1. Cu₂MgSiSe₃S (Cm): HSE06 theoretical bandgap energy 2.3 eV
2. NbV₃O₈ (niobium vanadium oxide) (Cm): HSE06 theoretical bandgap energy 2.4 eV